DFT results

monoclinic RuZnLaSrO$_6$ (space group Pc, #7); r2SCAN; highest magnetic moment on any atom 1.55 Bohr magnetons; magnetic polarization J 0.00 T; energetic preference for ferromagnetism over the lowest-lying alternative ordering -17 meV per magnetic atom